crystal	space group	functional	remark	excess enthalpy over a mechanical mixture of P4/mmm VZn$_{2}$Ga and P4/mmm VHg$_{2}$Ga [meV/atom]
VZnHgGa	Pmmm	LDA	doubtful: it includes the strain energy of another functional's geometry	18.33